Calculated properties

Task: estimate the r2SCAN+rVV10 result for shandite-type Pd3Pb2S2(01-15).
Answer: surface energy 0.8 J/m²

Task: estimate the r2SCAN result for Sc4Ni4Ge7(310) (No. 139) (no spin).
Answer: surface energy 1.5 J/m²

Task: estimate the r2SCAN result for CdAl2O4(10-10) (No. 148).
Answer: surface energy 1.4 J/m²

Task: estimate the r2SCAN result for La5ZnPb3(10-12) (No. 193) (remark: perhaps lowered by a distortion).
Answer: surface energy 0.8 J/m²

Q: What does r2SCAN give for CuZn2AlSe4(100) (No. 82)?
A: The surface energy is 0.8 J/m².

Task: estimate the r2SCAN result for the (100) surface of AgCuCdSnS4 (I-4).
Answer: surface energy 0.7 J/m²

Q: What does r2SCAN give for MoNi3(100) (No. 59) (no spin)?
A: The surface energy is 2.5 J/m².

Q: What does r2SCAN give for double perovskite Ba2CaIrO6(110)?
A: The surface energy is 1.1 J/m².

Q: What does r2SCAN give for Rb2Sb4S7(001) (No. 14)?
A: The surface energy is 0.2 J/m².

Task: estimate the r2SCAN result for Ta5Si3N(10-10) (No. 193).
Answer: surface energy 2.5 J/m²

Task: estimate the r2SCAN result for the (010) surface of SrLuCuSe3 (Cmcm).
Answer: surface energy 0.7 J/m²

Task: estimate the r2SCAN result for Ti3Mo3B4(102) (No. 38).
Answer: surface energy 3.2 J/m²

Q: What does r2SCAN+rVV10 give for Mg3Al2S6(11-23) (No. 146)?
A: The surface energy is 0.7 J/m².

Q: What does r2SCAN give for Fe7Ni2(10-16) (No. 164)?
A: The surface energy is 2.6 J/m².

Task: estimate the r2SCAN result for Zr4Zn2O(100) (No. 12).
Answer: surface energy 1.6 J/m²

Task: estimate the r2SCAN result for Y2CuGe4O12(111) (No. 2).
Answer: surface energy 0.8 J/m²

Q: What does r2SCAN give for Zr2Ni6Cu(021) (No. 12) (no spin)?
A: The surface energy is 2.3 J/m².

Q: What does r2SCAN give for Zr3TiGe4O12(100) (No. 6)?
A: The surface energy is 0.5 J/m².

Task: estimate the r2SCAN result for Pd5B(10-2) (No. 14).
Answer: surface energy 1.7 J/m²

Task: estimate the r2SCAN result for SmMn6Sn6(11-22) (No. 191).
Answer: surface energy 1.0 J/m²

Task: estimate the r2SCAN result for CdBeO2(103) (No. 122).
Answer: surface energy 1.2 J/m²

Task: estimate the r2SCAN+rVV10 result for the (102) surface of Ag2InBSe4 (I-4).
Answer: surface energy 0.5 J/m²

Q: What does r2SCAN give for the (101) facet of YBe2B4O8(BO3) (No. 33) (remark: may be polar)?
A: The surface energy is 1.5 J/m².

Q: What does r2SCAN give for the (311) facet of Bi2O2(BO3) (No. 36)?
A: The surface energy is 0.5 J/m².

Task: estimate the r2SCAN result for La3Al2(112) (No. 71).
Answer: surface energy 0.8 J/m²

Q: What does r2SCAN give for Fe13Ga3(011) (No. 38)?
A: The surface energy is 2.1 J/m².

Task: estimate the r2SCAN result for Tl5As(100) (No. 12).
Answer: surface energy 0.2 J/m²

Q: What does r2SCAN give for the (100) surface of SmYCo4 (F-43m)?
A: The surface energy is 1.5 J/m².

Task: estimate the r2SCAN+rVV10 result for InAs2Te(101) (No. 123) (remark: perhaps lowered by a distortion).
Answer: surface energy 0.2 J/m²

Task: estimate the r2SCAN result for aragonite-type LaBO3(011).
Answer: surface energy 0.9 J/m²

Q: What does r2SCAN+rVV10 give for LiInS2(110) (No. 33)?
A: The surface energy is 0.7 J/m².

Task: estimate the r2SCAN+rVV10 result for V8Sn(110) (No. 139).
Answer: surface energy 2.4 J/m²